Ge(100)-(2×1), with one H on each dimer atom, etch step (*Ge)2(*GeH)GeH + H2O(g) + H2O(g) → (*Ge)2GeH(OH) + *GeH2 + H2O(g) (H2O breaking the Ge-Ge dimer bond, with a second H2O as the proton's relay), 1.28 nm² cell | r2SCAN+rVV10 (remark: not checked against measurements) | coadsorption energy E$_{coads}$ of both reactant molecules (negative = bound): -0.60 eV | reaction energy from separated reactants to separated products: 0.05 eV | energy of the adsorbed products relative to the separated reactants: -0.35 eV | energy required to desorb the volatile reaction product: 0.40 eV